First-principles data

crystal, system, theory, remark, segregation energy from a substitutional site in bulk CoSi2 (negative if bound) (most stable site) [eV]
W replacing Si at the Σ11 (113)[1-10] STGB in fluorite-structure CoSi2, one solute atom per 0.94 nm², PBEsol, not checked against measurements, -0.24